{"compound": "LuYNi4Si4", "space_group": "C2/m", "system": "-0.75% (001) biaxial strain", "method": "PBE", "DOS within ~0.2 eV of E_F [states/eV per atom]": 0.619, "E_strain [meV atom⁻¹]": 1.330, "mean in-plane stress (negative in compression) [GPa]": -2.151}